{"formula": "Pb2ZrTiO6", "sg": "Amm2", "xc": "r2SCAN", "net spin moment [μB per atom]": 0.0}